Simulation summary

polar orthorhombic (Pca21) HfO2 with Sc on 6.25% of the cation sites and compensating vacancies on 1.56% of the O sites, (001) film at +2% biaxial strain, one quasi-random Hf30Sc2O63 cell, lowest unconstrained path found for polarization reversal in 32 formula units
functional: GGA-PBEsol
remark: not checked against measurements; the path passes a structure below both polar states
ferroelectric switching barrier: 12.7 meV per formula unit

wurtzite ZnO with 16.7% Ca on the cation sublattice, stress-free, one quasi-random Zn40Ca8O48 cell, uniform polarization reversal through the layered hexagonal structure
functional: HSE06 on r²SCAN+rVV10 geometries
remark: not checked against measurements
ferroelectric switching barrier: 103.9 meV per formula unit